Within r2SCANh+SOC, Sc4TlIn3Se8 [R-3m] is found to have a mixing enthalpy with respect to R-3m ScInSe2 and R-3m ScTlSe2 of 0.399 meV/atom.